Computed values

MnRuFeAl [F-43m]
functional: r²SCAN
remark: not the ground state; doubtful
lowest optical phonon frequency at Γ (imaginary shown as negative): 149.4 cm^-1

Hf4Pt3Ag [Pm]
functional: PBEsol
lowest optical phonon frequency at Γ (imaginary shown as negative): 59.22 cm^-1

Sr2CaO2I2 [C2/m]
functional: MACE-MPA-0 (machine-learned potential)
lowest optical phonon frequency at Γ (imaginary shown as negative): 53.27 cm^-1

NbPt2Al5 [I4/mmm]
functional: HSE06
lowest optical phonon frequency at Γ (imaginary shown as negative): 84.92 cm^-1

Hf4InBi [Cmmm]
functional: PET-MAD-S 1.6 (machine-learned potential)
lowest optical phonon frequency at Γ (imaginary shown as negative): 45.26 cm^-1

Pd2NiSi4 [C2/m]
functional: PBEsol
remark: doubtful: it relaxed to a cell whose proportions differ from the given one's by over 8%
lowest optical phonon frequency at Γ (imaginary shown as negative): 62.71 cm^-1

HfFe4Cu [F-43m]
functional: PET-OMat-S (machine-learned potential)
lowest optical phonon frequency at Γ (imaginary shown as negative): 138.1 cm^-1

Fe5RhPt2 [P3m1]
functional: MACE-MPA-0 (machine-learned potential)
lowest optical phonon frequency at Γ (imaginary shown as negative): 26.71 cm^-1

ScCo3B2 [P6/mmm]
functional: r²SCAN
lowest optical phonon frequency at Γ (imaginary shown as negative): 164.3 cm^-1

ZrCu8 [I4/mmm]
functional: EAM (force field)
lowest optical phonon frequency at Γ (imaginary shown as negative): 93.97 cm^-1

HfW2S8 [P-3m1]
functional: PET-OMAD-S+D3(BJ) (machine-learned potential)
remark: doubtful: it relaxed to a cell whose proportions differ from the given one's by over 8%
lowest optical phonon frequency at Γ (imaginary shown as negative): 45.79 cm^-1

C22H4F8O2 [P-1], at 2 GPa
functional: r2SCAN+D3(BJ)
lowest optical phonon frequency at Γ (imaginary shown as negative): 46.19 cm^-1

Pb2ZrSnO6 [Pm]
functional: SevenNet-l3i5 (machine-learned potential)
lowest optical phonon frequency at Γ (imaginary shown as negative): -52.97 cm^-1

Ag6ZnGa [P-6m2]
functional: PET-OMAD-S (machine-learned potential)
lowest optical phonon frequency at Γ (imaginary shown as negative): 45.71 cm^-1

CaMnF6 [P312]
functional: PBEsol
lowest optical phonon frequency at Γ (imaginary shown as negative): 71.42 cm^-1

MnCo2Ni5 [Cmmm]
functional: MEAM (force field)
lowest optical phonon frequency at Γ (imaginary shown as negative): 148.2 cm^-1

Pd3Au2AgIn2 [R3m]
functional: SevenNet-0 (machine-learned potential)
lowest optical phonon frequency at Γ (imaginary shown as negative): 31.23 cm^-1

Nb15V [Cmmm]
functional: MACE-MPA-0 (machine-learned potential)
lowest optical phonon frequency at Γ (imaginary shown as negative): 74.24 cm^-1

AgZnTaO4 [I-4]
functional: CHGNet 0.3.0 (machine-learned potential)
lowest optical phonon frequency at Γ (imaginary shown as negative): 30.63 cm^-1

ordered Cd0.5Hg0.5S0.5Te0.5 [P3m1], +1.5% biaxial strain in the (11-20) plane, other dimensions held
functional: PBEsol
lowest optical phonon frequency at Γ (imaginary shown as negative): 28.20 cm^-1

W5As4 [I4/m]
functional: PET-OMAD-S (machine-learned potential)
lowest optical phonon frequency at Γ (imaginary shown as negative): 97.28 cm^-1

PrRhNiSnSb [P4/nmm]
functional: PET-OMat-S (machine-learned potential)
lowest optical phonon frequency at Γ (imaginary shown as negative): 60.84 cm^-1

ZrCoSi3 [Cmmm]
functional: PET-OMat-S (machine-learned potential)
lowest optical phonon frequency at Γ (imaginary shown as negative): 101.6 cm^-1

Si2H2Cl4 [P21/c], at 4 GPa
functional: rVV10
lowest optical phonon frequency at Γ (imaginary shown as negative): 56.53 cm^-1